{"compound": "Sc4Ir2Rh", "space_group": "R-3m", "method": "PBEsol+DMFT", "largest persistent d-electron local moment in the paramagnet [Bohr magnetons]": 0.030, "max. instantaneous d moment [Bohr magnetons]": 1.164, "quasiparticle mass enhancement 1/Z": 1.004}
{"compound": "NpOSe", "space_group": "P4/nmm", "method": "r2SCAN", "remark": "doubtful", "DOS within ~0.2 eV of EF [states/eV per atom]": 0.915, "spin polarisation near the Fermi level [%]": 98.77}
{"compound": "Mg2CuNiGe2", "system": "(010) thin film, t_film ≈ 12 Å, surface ∥ parent {001}_tet, Zn replacing the outermost Mg", "method": "PBEsol", "DOS within ~0.2 eV of EF [states/eV per atom]": 0.473}
{"compound": "Ti2MoN3", "space_group": "P4/mmm", "method": "r2SCAN", "average volume per atom [Å^3/atom]": 11.6}
{"compound": "thallium monotelluride (TlTe)", "space_group": "C2/c", "system": "Bi_Tl, 1-in-16 replacement", "method": "LDA", "DOS within ~0.4 eV of EF [states/eV per atom]": 0.210}
{"compound": "V3Mn2Co", "space_group": "P4/mmm", "system": "(110) slab, 4.0 Å thick layer", "method": "r2SCAN", "remark": "doubtful", "magnetic moment per atom [μB per atom]": 0.10}
{"compound": "HfPt4S4Se6", "space_group": "Cm", "method": "HISS+SOC", "computed largest energy gap near the Fermi level [eV]": 1.181, "computed E_LUMO − E_HOMO [eV]": 1.181}
{"compound": "Zr5Co2Ga", "space_group": "I4/mcm", "system": "Sn_Ga, 1-in-4 replacement", "method": "LDA", "remark": "doubtful: it includes the strain energy of another functional's geometry", "substitution energy E_sub [eV]": -0.02}
{"compound": "tungsten trisulfide (WS3)", "space_group": "P4/nmm", "method": "PET-OMAD-S (machine-learned potential)", "B0 [GPa]": 24}
{"compound": "La2Rh2Bi", "space_group": "P4/mbm", "method": "HLE17", "computed band gap [eV]": 0.00}
{"compound": "body-centered tetragonal gallium", "system": "(100) slab, 11.2 Å thick layer", "lab value": "bulk Ga (Cmce): band gap 0 eV (a metal, no gap)", "method": "HSE12s", "computed band gap [eV]": 0.00}
{"compound": "Pt5NiCu4", "space_group": "P4/mmm", "system": "(110) slab, 5.8 Å thick layer", "method": "HSE06", "spin polarisation near the Fermi level [%]": -17.05, "maximum site-projected spin moment [Bohr magnetons]": 1.490}
{"compound": "LaY2Fe2Ni7", "space_group": "C2", "method": "r2SCAN", "DOS within ~0.4 eV of EF [states/eV per atom]": 0.719, "spin polarisation near the Fermi level [%]": -40.05, "maximum site-projected spin moment [Bohr magnetons]": 2.838, "E_mix (ref. LaY2Ni9 and LaY2Fe9, both R-3m) [meV atom⁻¹]": -3.184}
{"compound": "kesterite-type CZTS", "system": "Be_Sn, 1-in-4 replacement", "method": "HSE06", "remark": "doubtful", "computed largest energy gap near the Fermi level [eV]": 1.386, "total magnetization of the cell [Bohr magnetons]": 0.250, "maximum site-projected spin moment [Bohr magnetons]": 0.048}
{"compound": "Pd2P", "space_group": "Fm-3m", "system": "(111) slab, 16.3 Å thick layer", "method": "BEEF-vdW", "DOS within ~0.2 eV of EF [states/eV per atom]": 0.619}
{"compound": "Cu3SbTe4", "space_group": "Pmn21", "system": "Sn substituting for Sb, 1 in 4", "method": "HSE06", "remark": "doubtful: it includes the strain energy of another functional's geometry", "substitution energy E_sub [eV]": -0.81}